First-principles data

When Cs2GeCl4 in Pnma (non-spin-polarized) is calculated with r2SCAN+rVV10, the volume is 33.6 Å3/atom. We ran r2SCAN+rVV10 on SrZnSn2O6 in P42/nmc and found that its calculated bandgap is 2.05 eV. When RhBi4 in Fddd is calculated with r2SCAN+rVV10, the bulk modulus is 29 GPa. When W3Bi2O12 in Pca2_1 is calculated with r2SCAN, the magnetic moment is 0.00 μB per atom.